| Compound | Method | Result |
|---|---|---|
| NC–Si–O–Si–H surface dimer under +2% strain | r²SCAN ΔSCF with a full core hole | N 1s shift -0.93 eV; Si 2p shift of the left atom 1.46 eV |
| H2N–Si–Si–H dimers at +1.5% strain | r²SCAN ΔSCF with a full core hole | N 1s shift -0.04 eV; Si 2p shift of the left atom 0.59 eV; Si 2p shift of the right atom 0.22 eV |